DFT results

DFT (r2SCAN) gives Nb4WMo5 (P4/mmm) a real part of the relative permittivity at 633 nm of -3.4 and an imaginary dielectric function ε2(633 nm) of 22.

DFT (r2SCAN) predicts that Ni6Ga2B (Fm-3m) has a real part of the relative permittivity at 633 nm of -9.4 and an imaginary dielectric function ε2(633 nm) of 16.

DFT (r2SCAN) predicts that cubic ZrTi3N4 (Pm-3m, No. 221) has a real part of the relative permittivity at 633 nm of -8.6 and an imaginary dielectric function ε2(633 nm) of 2.1.

DFT (r2SCAN) gives Sc6IrPd5 (Cmmm) a real part of the relative permittivity at 633 nm of -4.7 and an imaginary dielectric function ε2(633 nm) of 6.7.

DFT (r2SCAN) gives orthorhombic RhPdAuSn (Pmmm, No. 47) a real part of the relative permittivity at 633 nm of -3.4 and an imaginary dielectric function ε2(633 nm) of 21.

r2SCAN+rVV10 predicts that tetragonal HoZrSb (I4/mmm, No. 139) has a real part of the relative permittivity at 633 nm of 3.3 and an imaginary dielectric function ε2(633 nm) of 13.

DFT (r2SCAN) gives cubic Ru2AlSn (Fm-3m, No. 225) a real part of the relative permittivity at 633 nm of 9.4 and an imaginary dielectric function ε2(633 nm) of 9.4.

DFT (r2SCAN) predicts that monoclinic CrP2 (chromium diphosphide) (C2/m, No. 12) has a real part of the relative permittivity at 633 nm of 20 and an imaginary dielectric function ε2(633 nm) of 12.